* CoPtSe₄ (C2/m): SevenNet-l3i5 (machine-learned potential) (remark: doubtful: it includes the strain energy of another functional's geometry) heat of formation -0.3 eV/atom
* SrPdO₃ (Cmcm): GGA-PBEsol heat of formation -1.5 eV/atom